Computed values

At the DFT (r2SCAN) level, Mg4TaRh5 (space group P4/mmm) shows a Re εr at 633 nm wavelength of -3.4 and an imaginary dielectric function ε2(633 nm) of 15.

According to DFT (r2SCAN), Ni3Cu2Ge (space group Cmmm) has a Re εr at 633 nm wavelength of -8.5 and an imaginary dielectric function ε2(633 nm) of 21.

According to DFT (r2SCAN), Ca5AgZn4 (space group P4/mmm) has a Re εr at 633 nm wavelength of -3.9 and an imaginary dielectric function ε2(633 nm) of 5.7.

At the DFT (r2SCAN) level, L12 YAl3 (space group Pm-3m) shows a Re εr at 633 nm wavelength of 7.6 and an imaginary dielectric function ε2(633 nm) of 35.

At the DFT (r2SCAN) level, LaRuZn4 (space group Cmmm) shows a Re εr at 633 nm wavelength of 9.5 and an imaginary dielectric function ε2(633 nm) of 17.

At the DFT (r2SCAN) level, YNiC (space group P42/mmc) shows a Re εr at 633 nm wavelength of 3.6 and an imaginary dielectric function ε2(633 nm) of 12.

According to DFT (r2SCAN), SrY2Ir9 (space group R-3m) has a Re εr at 633 nm wavelength of -10 and an imaginary dielectric function ε2(633 nm) of 33.

According to DFT (r2SCAN), Sc4Zn3Sn (space group R-3m) has a Re εr at 633 nm wavelength of -0.32 and an imaginary dielectric function ε2(633 nm) of 19.

At the DFT (r2SCAN) level, CrFeSb (space group F-43m) shows a Re εr at 633 nm wavelength of 9.4 and an imaginary dielectric function ε2(633 nm) of 13.

According to DFT (r2SCAN), Sr2Rh2Cu15 (space group R-3m) has a Re εr at 633 nm wavelength of -7.6 and an imaginary dielectric function ε2(633 nm) of 19.

According to DFT (r2SCAN), K3Cd4F12 (space group Im-3) has a Re εr at 633 nm wavelength of 0.88 and an imaginary dielectric function ε2(633 nm) of 0.40.

At the DFT (r2SCAN) level, ordered Hf0.5Zr0.5Nb (space group Cmm2) shows a Re εr at 633 nm wavelength of -8.9 and an imaginary dielectric function ε2(633 nm) of 13.

According to DFT (r2SCAN), Sr3Pd6PtB2 (space group R-3m) has a Re εr at 633 nm wavelength of -1.6 and an imaginary dielectric function ε2(633 nm) of 16.

At the DFT (r2SCAN) level, Pd8Au2P (space group Immm) shows a Re εr at 633 nm wavelength of -9.4 and an imaginary dielectric function ε2(633 nm) of 19.

At the DFT (r2SCAN) level, NdCu9Al2 (space group I41/amd) shows a Re εr at 633 nm wavelength of -12 and an imaginary dielectric function ε2(633 nm) of 9.3.

At the r2SCAN+rVV10 level, Sc3Se4 (space group R-3m) shows a Re εr at 633 nm wavelength of 8.7 and an imaginary dielectric function ε2(633 nm) of 1.6.

According to DFT (r2SCAN), HfNbCu (space group P4/nmm) has a Re εr at 633 nm wavelength of 5.3 and an imaginary dielectric function ε2(633 nm) of 25.

At the DFT (r2SCAN) level, Mg4AuGe (space group P4/mmm) shows a Re εr at 633 nm wavelength of -2.4 and an imaginary dielectric function ε2(633 nm) of 7.7.

At the DFT (r2SCAN) level, Sc3Ir2PdSn3 (space group P-62m) shows a Re εr at 633 nm wavelength of 8.0 and an imaginary dielectric function ε2(633 nm) of 18.

According to DFT (r2SCAN), Ca6Ge2ON (space group Fm-3m) has a Re εr at 633 nm wavelength of 7.3 and an imaginary dielectric function ε2(633 nm) of 1.6.

According to DFT (r2SCAN), ThPtH (space group P21/m) has a Re εr at 633 nm wavelength of 5.0 and an imaginary dielectric function ε2(633 nm) of 15.

According to DFT (r2SCAN), Ga7Sn (space group Fm-3m) has a Re εr at 633 nm wavelength of -57 and an imaginary dielectric function ε2(633 nm) of 22.

According to DFT (r2SCAN), Ti2IrPdCu2Al2 (space group P-4m2) has a Re εr at 633 nm wavelength of -0.24 and an imaginary dielectric function ε2(633 nm) of 21.

At the DFT (r2SCAN) level, Y2RhGe2 (space group C2/m) shows a Re εr at 633 nm wavelength of 3.1 and an imaginary dielectric function ε2(633 nm) of 16.

At the DFT (r2SCAN) level, ErPt2Si (space group Pnma) shows a Re εr at 633 nm wavelength of 7.1 and an imaginary dielectric function ε2(633 nm) of 21.

At the DFT (r2SCAN) level, CrSi2-type niobium digermanide shows a Re εr at 633 nm wavelength of 19 and an imaginary dielectric function ε2(633 nm) of 36.

According to DFT (r2SCAN), ScZrAs2 (space group R-3m) has a Re εr at 633 nm wavelength of 7.0 and an imaginary dielectric function ε2(633 nm) of 9.2.

At the DFT (r2SCAN) level, Au2GeP2 (space group C2/m) shows a Re εr at 633 nm wavelength of 8.6 and an imaginary dielectric function ε2(633 nm) of 15.

According to DFT (r2SCAN), YPdAs (space group P63/mmc) has a Re εr at 633 nm wavelength of 7.9 and an imaginary dielectric function ε2(633 nm) of 19.

At the DFT (r2SCAN) level, Ti2Ni2Pd (space group P4/mbm) shows a Re εr at 633 nm wavelength of 9.5 and an imaginary dielectric function ε2(633 nm) of 21.

At the DFT (r2SCAN) level, SrCa2LaAg4 (space group R-3m) shows a Re εr at 633 nm wavelength of 0.19 and an imaginary dielectric function ε2(633 nm) of 9.4.

According to DFT (r2SCAN), BaMgCuGe2 (space group I-4m2) has a Re εr at 633 nm wavelength of 3.5 and an imaginary dielectric function ε2(633 nm) of 14.